Computed values

Ba2MgGe2O7 in P-421m; DFT (PBEsol); hole effective mass m_h* harmonically averaged over directions: 6.425 m₀